Computed values

When tetragonal CrCu2S4 (I-42m) (at 2 gigapascals) is calculated with rVV10, the lowest zone-center optical phonon frequency (negative if imaginary) is 91.36 cm^-1. We ran HSE06 hybrid DFT on trigonal TaSi2C3 (P3m1) (+2% [0001] uniaxial strain, lateral dimensions fixed) and found that its density of electronic states g(E) within roughly 0.2 eV on either side of the Fermi level is 0.274 states/eV per atom, its energy relative to the unstrained structure is 6.478 meV atom⁻¹ and its uniaxial stress (tension positive) is 8.711 GPa. We ran r2SCAN meta-GGA on orthorhombic Zn2SrBaO4 (Pmn21) and found that its formation energy is -2.28 eV atom⁻¹. When Sr4CaTe5 (I4/mmm) is calculated with HSE06 hybrid DFT (remark: without LO-TO splitting), the highest optical phonon frequency at Γ is 172 cm^-1.